First-principles data

Formula  Symmetry  Method  Computed Eg [eV]
monoclinic BaZr(AsO4)2  C2/m  DD-r2SCANH with spin-orbit coupling  7.77